Calculated properties

Compound & Symmetry & Theory & Remark & E$_{form}$ [eV atom⁻¹] \\
\hline
HfTiTe4 & Imma & r2SCAN-L & doubtful: it includes the strain energy of another functional's geometry & -0.8 \\
SrCa2In2Ge & Cmcm & PET-MAD-S 1.6 (machine-learned potential) & - & -0.6 \\
tetragonal BaTeSe$_2$ & P4mm, no. 99 & mBEEF & - & -1.2 \\
Y2Co2IrRh & C2/m & MACE-MPA-0 (machine-learned potential) & not the ground state & -0.5 \\
RbKBrI & P4/mmm & MACE-MPA-0 (machine-learned potential) & - & -1.7 \\
orthorhombic LaSO & Cmce, no. 64 & LDA & doubtful: it includes the strain energy of another functional's geometry & -2.9 \\
tetragonal GaSnBi & I4mm, no. 107 & PBEsol+D3(BJ) & doubtful: it includes the strain energy of another functional's geometry & 0.0 \\
triclinic ordered Sr$_3$Al$_{1.5}$Ga$_{0.5}$As$_4$ & P1, no. 1 & HSE06 & - & -1.1 \\